Simulation summary

Q: What does r²SCAN on r²SCAN+rVV10 geometries give for a Cl atom (in Cl5Si2; bonded to Si; one of 5 alike) of reacted Si2Cl6 (split into Cl5Si2 (on As) and Cl (on Ga)) on clean GaAs(110) (0.74 nm⁻² coverage) (remark: other products may be lower)?
A: The ground-state QTAIM charge of Cl is -0.73 e, the QTAIM charge of Cl in the presence of the core hole, including the hole's charge is 0.01 e, the adsorbate Bader electron gain in the core-hole state (overstates charge transfer) is 0.29 and the range (max − min) of Cl 2p3/2 shifts over like atoms in the initial-state approximation is 0.47 eV.